First-principles data

compound, space group, method, average volume per atom [Å³/atom]
ScGa2AlO6, R3, LDA, 10